DFT results

According to HSE06, nitrogen vacancy near the Al2O3/Al0.25Ga0.75N(0001) interface (0.9 Å into Al0.25Ga0.75N from interface 2, N-face Al0.25Ga0.75N (000-1) / Al2O3, mixed 1 Al, 3 Ga coordination) (remark: one site in one model; shallow levels aren't counted; the defect moves or rebonds away from this site; includes a wider rearrangement of the stack) has a most stable defect charge state with the Fermi energy at the valence-band maximum of Al0.25Ga0.75N of 3 e and a stable defect charge state at EF = EC of Al0.25Ga0.75N of 0.00 e.